Calculated properties

polar orthorhombic (Pca21) HfO2 with Y on 3.12% of the cation sites and Ta on 3.12% of the cation sites, stress-free, one quasi-random Hf30YTaO64 cell / HSE (remark: not checked against measurements) / Hill average of the bulk modulus, K_H: 216 GPa / shear modulus (Voigt–Reuss–Hill average): 117 GPa
gaseous GeHBr2, name: dibromogermyl radical / ωB97M-V//ωB97X-D3(BJ) / Ge 4p character of the vertically ionized orbital: 38 % / Br 4p character of the vertically ionized orbital: 34 % / Ge 4s character of the vertically ionized orbital: 16 % / H 1s character of the vertically ionized orbital: 8 % / √⟨r²⟩ of the orbital emptied upon vertical ionization: 2.0 Å